Calculated properties

## Mg3Ir8B6 (space group Fmmm)
r²SCAN results
ε2^inter(0.5 eV): 35
ε2^inter(0.75 eV): 37
ε2^inter(1 eV): 26
ε2^inter(1.25 eV): 20
ε2^inter(1.5 eV): 20
ε2^inter(2 eV): 18

## YCu4Au (space group F-43m)
r²SCAN results
ε2^inter(3 eV): 12
ε2^inter(5 eV): 8.7

## Zr4CAs2N (space group P-3m1)
r²SCAN results
ε2^inter(0.5 eV): 37
ε2^inter(0.75 eV): 20
ε2^inter(1 eV): 23
ε2^inter(1.25 eV): 23
ε2^inter(1.5 eV): 22
ε2^inter(2 eV): 16

## Sc2Ni3Cu (space group P63/mmc)
r²SCAN results
ε2^inter(3 eV): 11
ε2^inter(5 eV): 7.5

## Zr8O2N (space group P-3m1)
r²SCAN results
ε2^inter(3 eV): 11
ε2^inter(5 eV): 7.6

## Y4Rh2InGe4 (space group C2/m)
r²SCAN results
ε2^inter(0.5 eV): 43
ε2^inter(0.75 eV): 23
ε2^inter(1 eV): 20
ε2^inter(1.25 eV): 26
ε2^inter(1.5 eV): 24
ε2^inter(2 eV): 19

## Sc11Ni4Al9 (space group Cmmm)
r²SCAN results
ε2^inter(3 eV): 14
ε2^inter(5 eV): 7.4

## BaPt2BiSb (space group P21/m)
r2SCAN+rVV10 results
ε2^inter(3 eV): 9.9
ε2^inter(5 eV): 8.6

## cementite-type Ni3C
r²SCAN results
ε2^inter(3 eV): 13
ε2^inter(5 eV): 6.6

## Sc3Ti2TaN6 (space group C2/m)
r²SCAN results
ε2^inter(3 eV): 2.8
ε2^inter(5 eV): 5.4

## TiMnRuGe (space group I-4m2)
r²SCAN results
ε2^inter(0.5 eV): 59
ε2^inter(0.75 eV): 41
ε2^inter(1 eV): 35
ε2^inter(1.25 eV): 29
ε2^inter(1.5 eV): 25
ε2^inter(2 eV): 23

## WRuIr6 (space group P4/mmm)
r²SCAN results
ε2^inter(0.5 eV): 158
ε2^inter(0.75 eV): 105
ε2^inter(1 eV): 64
ε2^inter(1.25 eV): 43
ε2^inter(1.5 eV): 38
ε2^inter(2 eV): 39

## ScNi4Cu2 (space group I4/mmm)
r²SCAN results
ε2^inter(3 eV): 14
ε2^inter(5 eV): 7.4

## ScRuIn5 (space group P4/mmm)
r²SCAN results
ε2^inter(0.5 eV): 61
ε2^inter(0.75 eV): 27
ε2^inter(1 eV): 23
ε2^inter(1.25 eV): 26
ε2^inter(1.5 eV): 21
ε2^inter(2 eV): 21

## BaPtAuZn2 (space group I4mm)
r²SCAN results
ε2^inter(0.5 eV): 21
ε2^inter(0.75 eV): 21
ε2^inter(1 eV): 26
ε2^inter(1.25 eV): 26
ε2^inter(1.5 eV): 21
ε2^inter(2 eV): 13

## Sc3Co2Cu (space group P4/mmm)
r²SCAN results
ε2^inter(0.5 eV): 22
ε2^inter(0.75 eV): 12
ε2^inter(1 eV): 17
ε2^inter(1.25 eV): 18
ε2^inter(1.5 eV): 14
ε2^inter(2 eV): 14